Calculated properties

cubic HfPdNiAl intermetallic (F-43m, no. 216)
functional: SevenNet-l3i5 (machine-learned potential)
cell volume per atom: 15.4 Å³/atom

RuGe (P6/mmm)
functional: MACE-MPA-0 (machine-learned potential)
lowest optical phonon frequency at Γ (imaginary shown as negative): -117.9 cm⁻¹

C1b MnRhSb
functional: HSE06
mean density of states in a window of roughly ±0.4 eV centred on EF: 0.502 states/eV per atom
spin polarisation of the electronic states near the Fermi level: -0.44 %
largest local spin magnetic moment μ_spin: 4.319 Bohr magnetons

PbSn (R-3m), -1% uniaxial strain along [1-100]
functional: r2SCAN+SOC
mean density of states in a window of roughly ±0.2 eV centred on EF: 0.136 states/eV per atom

monoclinic Ir2CoNi intermetallic (C2/m, no. 12), uniaxial ε_[100] = +1.5%, ε⊥ = 0
functional: PBEsol
net magnetic moment μ: 0.60 μB per atom

tetragonal MgSc2GeN4 (I-42m, no. 121)
functional: r2SCAN
lowest optical phonon frequency at Γ (imaginary shown as negative): 236.1 cm⁻¹
mean high-frequency relative permittivity: 5.507
orientationally averaged refractive index in the long-wavelength limit: 2.347
birefringence n∥ − n⊥ relative to the optic axis: 0.029

LiFeCl4 (Cmmm)
functional: r2SCAN
remark: doubtful: it relaxed to a cell whose proportions differ from the given one's by over 8%
net magnetic moment μ: 0.00 μB per atom

NbW (Fd-3m)
functional: r2SCAN+D3(BJ)
cell volume per atom: 16.5 Å³/atom

tetragonal HfIr2Zn intermetallic (P4/mmm, no. 123)
functional: r2SCAN
unit cell dimension a: 4.186 Å
unit cell dimension c: 3.495 Å
density: 17.04 g/cm3
average nearest-neighbor distance ⟨dNN⟩: 2.727 Å

cubic cesium lithium antimonide CsLi2Sb (Fm-3m, no. 225)
functional: AK13
mean high-frequency relative permittivity: 7.168
orientationally averaged refractive index in the long-wavelength limit: 2.677
birefringence n∥ − n⊥ relative to the optic axis: 0.000

trigonal hafnium titanium arsenide Hf2Ti2As (P-3m1, no. 164)
functional: PBEsol
cell volume per atom: 19.2 Å³/atom

PtPdTe4 (P21/c)
functional: rVV10
lowest optical phonon frequency at Γ (imaginary shown as negative): 52.82 cm⁻¹

rhombohedral Ta2Ti3Mn intermetallic (R-3m, no. 166)
functional: r2SCAN
enthalpy of formation: 0.00 eV per atom

rhombohedral copper gallium oxide Cu2Ga2O5 (R3m, no. 160)
functional: SevenNet-l3i5 (machine-learned potential)
compression modulus: 166 GPa

WSi3C4 (Amm2), -4.5% biaxial strain in the (001) plane
functional: MACE-MPA-0 (machine-learned potential)
strain energy: 43.17 meV/atom
mean in-plane stress σ∥ (positive = tensile): -14.28 GPa

KNaLi2Be4P4 (C2/m)
functional: vdW-DF2
electron effective mass: 0.46 m0